Simulation summary

| Formula | System | Method | Remark | Initial-state part of the C 1s shift (relative to C bonded to H, O and C in gaseous MeCHO) [eV] |
|---|---|---|---|---|
| amorphous SiO2 with a surface OH density of 4.1 nm⁻² | C atom (in a molecule with no bond to the surface; bonded to H, O and C) of intact adsorbed MeCHO, coverage 0.69 per nm² | r²SCAN ΔSCF on r²SCAN+rVV10 geometries | not checked against measurements; one small patch, and a learned potential made the glass; the surface is metastable, as it has a lower form; at best metastable, as a reacted form is lower | 1.44 |